First-principles data

Calculations on a surface Hf atom (bonded to 4 O and 2 F, and to O of the adsorbate; 1.0 Å below the adsorbate-free surface's top heavy atom) beside intact adsorbed H2O2 on fluorinated monoclinic HfO2(001) surface with 7.6 bridging F atoms per nm² (0.95 nm⁻² coverage) with HSE06 ΔSCF on r²SCAN+rVV10 geometries (remark: its lab check passed, but had no case like this; one of several forms of this termination; the surface is metastable, as it has a lower form; less sure for a transition metal in a compound) yield a ΔBE(Hf 4f7/2) vs. the substrate peak of 0.23 eV.